DFT results

PET-OMat-S (machine-learned potential) run on orthorhombic PtTa8 (Fmmm, #69), substitutional zirconium on the tantalum site (Zr_Ta) (next to 8 Ta), 1 out of 32 finished: ΔE_sub = 0.46 eV
PBEsol run on MnZnGa2 (P4/mmm), Hg substituting for Zn, 1 in 8 finished: ΔE_sub = 0.85 eV